We ran rigid-ion Morse (force field) on BaCaSn2O6 [P4/mmm] and found that its G_VRH is 89.58 GPa, its Young's modulus E in the Hill approximation is 225.5 GPa, its stiffness matrix element C11 is 283.0 GPa, its stiffness matrix element C12 is 96.55 GPa, its stiffness matrix element C13 is 89.29 GPa and its stiffness matrix element C33 is 286.4 GPa.
We ran PET-OMat-S (machine-learned potential) on CuRu3 [P-6m2] and found that its G_VRH is 122.4 GPa, its Young's modulus E in the Hill approximation is 313.2 GPa, its stiffness matrix element C11 is 447.4 GPa, its stiffness matrix element C12 is 142.9 GPa, its stiffness matrix element C13 is 143.2 GPa and its stiffness matrix element C33 is 384.4 GPa.